Simulation summary

Ta4Mo3 [R-3m, No. 166], same cell size and shape as V4Mo3; WC; density of states within about 0.2 eV of the Fermi energy: 0.476 states/eV per atom
LaNi2Mg [R-3m, No. 166], same cell size and shape as LaNi2In; DFT (r2SCAN); density of states within about 0.2 eV of the Fermi energy: 0.612 states/eV per atom; Fermi-surface average of vF: 3.574 10⁵ m/s; direction-averaged Drude plasma frequency: 3.690 eV; intraband plasma energy for polarisation parallel to the basal plane: 4.166 eV; (ρλ)_avg over directions: 16.12 10⁻¹⁶ Ω m²; in-plane ρλ product: 13.25 10⁻¹⁶ Ω m²
In3Ga2N4As [R3m, No. 160], +0.75% strain applied along the [0001] axis; MS-B86bl; density of states within about 0.2 eV of the Fermi energy: 0.046 states/eV per atom
Ti2V3 [Fmmm, No. 69]; DFT (LDA); density of states within about 0.2 eV of the Fermi energy: 1.721 states/eV per atom
La2AgGa3 [Cm]; AM05; density of states within about 0.2 eV of the Fermi energy: 0.513 states/eV per atom
HfNb2Mo5 [I4/mmm, No. 139]; DFT (r2SCAN); density of states within about 0.2 eV of the Fermi energy: 0.687 states/eV per atom
La4Mg3Ga [R-3m, No. 166]; vdW-DF2; density of states within about 0.2 eV of the Fermi energy: 1.114 states/eV per atom
CoSi2 [P4/mmm, No. 123]; SCAN; density of states within about 0.2 eV of the Fermi energy: 0.397 states/eV per atom; Fermi-surface average of vF: 3.946 10⁵ m/s; near-EF spin polarization: -60.55 %; largest atomic spin magnetic moment: 0.509 μB
Ta2SiC [Imm2, No. 44], same cell size and shape as W2SiC; hybrid DFT (HSE06); density of states within about 0.2 eV of the Fermi energy: 0.181 states/eV per atom; Fermi-surface average of vF: 4.118 10⁵ m/s
TiCr2SiC4 [P3m1]; hybrid DFT (HSE06); density of states within about 0.2 eV of the Fermi energy: 0.140 states/eV per atom; Hill-averaged shear modulus GH: 78.66 GPa; E_Hill: 210.5 GPa; elastic stiffness constant C11: 356.7 GPa; elastic stiffness constant C12: 200.0 GPa; elastic stiffness constant C13: 137.3 GPa
TiCu2Ga [F-43m, No. 216]; DFT-PBEsol; density of states within about 0.2 eV of the Fermi energy: 0.510 states/eV per atom; Fermi-surface average of vF: 3.807 10⁵ m/s; Hill-averaged shear modulus GH: 44.69 GPa; E_Hill: 121.5 GPa; direction-averaged Drude plasma frequency: 4.337 eV; (ρλ)_avg over directions: 11.35 10⁻¹⁶ Ω m²
La2Rh2Ag [P2/m], +2.4% biaxial strain in the (001) plane; hybrid DFT (HSE06); density of states within about 0.2 eV of the Fermi energy: 0.473 states/eV per atom
CdCo2O3 [P3m1, No. 156]; TM (remark: not the ground state); density of states within about 0.2 eV of the Fermi energy: 0.157 states/eV per atom; near-EF spin polarization: 23.95 %; largest atomic spin magnetic moment: 2.557 μB
HfFe4Pd [F-43m, No. 216], [110], [001] shear strain component = +6.75%; TM; density of states within about 0.2 eV of the Fermi energy: 0.845 states/eV per atom; near-EF spin polarization: -32.65 %; largest atomic spin magnetic moment: 2.294 μB
V2Te [I4/mmm, No. 139]; DFT (LDA); density of states within about 0.2 eV of the Fermi energy: 1.280 states/eV per atom; Fermi-surface average of vF: 2.778 10⁵ m/s
LaZnAs [P63/mmc]; DFT-PBEsol; density of states within about 0.2 eV of the Fermi energy: 0.313 states/eV per atom; Hill-averaged shear modulus GH: 42.76 GPa; E_Hill: 108.6 GPa; elastic stiffness constant C11: 128.8 GPa; elastic stiffness constant C12: 65.32 GPa; elastic stiffness constant C13: 53.24 GPa
CoCuPd8 [Cmmm, No. 65]; GAM; density of states within about 0.2 eV of the Fermi energy: 1.537 states/eV per atom; near-EF spin polarization: -66.42 %; largest atomic spin magnetic moment: 2.285 μB
Pb2ZnSnTe4 [P4mm, No. 99]; DFT (r2SCAN); density of states within about 0.2 eV of the Fermi energy: 0.091 states/eV per atom
Ca2HfZrSbP3 [Pm, No. 6], external pressure of 2 GPa; r2SCAN+rVV10; density of states within about 0.2 eV of the Fermi energy: 0.145 states/eV per atom
Ta2Co [I4/mcm, No. 140]; BEEF-vdW; density of states within about 0.2 eV of the Fermi energy: 0.860 states/eV per atom
AlB2-type ZrB2; DFT (LDA); density of states within about 0.2 eV of the Fermi energy: 0.103 states/eV per atom
In3Zn2Sn [P4/mmm, No. 123], same cell size and shape as Mg3Zn2Sn; hybrid DFT (HSE06); density of states within about 0.2 eV of the Fermi energy: 0.340 states/eV per atom
CaPdGaGe [R3m]; rVV10; density of states within about 0.2 eV of the Fermi energy: 0.458 states/eV per atom; Fermi-surface average of vF: 5.782 10⁵ m/s
CaIrGe2 [R-3m, No. 166]; optB86b-vdW+U; density of states within about 0.2 eV of the Fermi energy: 0.589 states/eV per atom; Fermi-surface average of vF: 4.131 10⁵ m/s